First-principles data

| Crystal | Space group | Theory | Mean electron mass [electron masses] |
|---|---|---|---|
| Bi1 Ru1 Ta1 | F$\bar{4}$3m | DFT-r2SCAN | 0.22 |